Q: What does DFT-PBEsol give for a Ga-for-Al substitution (site 4 of 5) in Al5AsIn2Sb6 (space group P1, #1) (1 in every 10 substituted)?
A: The energy of substitution is 0.0 eV.

Task: estimate the DFT-PBEsol result for Cu3PTe4 (space group I-42m, #121).
Answer: average DOS within approximately ±0.4 eV of the Fermi level 0.307 states/eV per atom

Task: estimate the PBE+D3(BJ) result for a freestanding sheet of S4SnTi (space group C2/m, #12) (2-layer).
Answer: cleaving energy 0.4 J/m2

Q: What does DFT-PBEsol give for Sb substituting for Si in TaSiC2 (space group R3m) (1 in 16)?
A: The average DOS within approximately ±0.4 eV of the Fermi level is 0.333 states/eV per atom.

Q: What does DFT-PBEsol give for Bi substituting for Sn in Sn3Ge3N8 (space group P-6) (1 in 6)?
A: The cell length a is 8.425 Å, the c is 3.258 Å, the average of the 4 shortest interatomic distances from the doping site is 2.177 Å and the lattice volume change on a per-atom basis is 1.178 %.

Q: What does WC give for a (11-20) slab of Ge3SSeTe (space group P3m1, #156) (film thickness 4.0 Å)?
A: The VBM depth below vacuum is 4.8 eV.

Task: estimate the PBE+D3(BJ) result for Cl substituting for Se in Al4SeS3 (space group P3m1) (1 in 4).
Answer: cell length a 3.564 Å, c 15.92 Å, average of the 3 shortest interatomic distances from the doping site 2.495 Å and lattice volume change on a per-atom basis -1.164 %

Task: estimate the DFT (r2SCAN) result for a (100) slab of ordered Ga0.2Al0.8As (space group I-4, #82) (film thickness 13.5 Å).
Answer: VBM depth below vacuum 5.1 eV

Q: What does DFT-PBE give for a (100) slab of Al4Cu3 (space group C2/m, #12) (film thickness 13.0 Å)?
A: The mean nearest-neighbour (NN) spacing is 2.588 Å, the separation of the film's two opposite outermost atomic planes is 12.41 Å and the shortest interatomic distance is 2.526 Å.

Q: What does DFT-PBEsol give for Ca2HfZrTe6 (space group P21/c)?
A: The density is 6.233 g/cc, the mean nearest-neighbour (NN) spacing is 2.905 Å, the cell length a is 7.156 Å, the b lattice parameter is 7.809 Å, the c is 12.82 Å and the interaxial angle β in the conventional cell is 123.9 deg.

Q: What does DFT-PBE give for FeRbTe2 (space group C2/c, #15)?
A: The highest spin magnetic moment among all atomic sites is 2.931 μB.

Q: What does r²SCAN+rVV10 give for a (100) slab of FeLaSi (space group P4/nmm, #129) (film thickness 10.1 Å) (remark: doubtful: it includes the strain energy of another functional's geometry)?
A: The γ_surf is 1.7 J/m2.